Computed values

## Os (P63/mmc), r2SCAN structure
PBEsol + Boltzmann transport with a constant relaxation time results
remark: the same calculation in r2SCAN missed its lab check on Hall coefficients for a constant mean free path; the mean Hall coefficient's sign depends on the scattering that is assumed
ordinary weak-field Hall coefficient at 295 K (negative if electron-like) (field along a): 0.362 ×10⁻¹⁰ m³/C
ordinary weak-field Hall coefficient at 295 K (negative if electron-like) (field along c): -0.065 ×10⁻¹⁰ m³/C
ordinary weak-field Hall coefficient at 295 K (negative if electron-like) (averaged over directions): 0.220 ×10⁻¹⁰ m³/C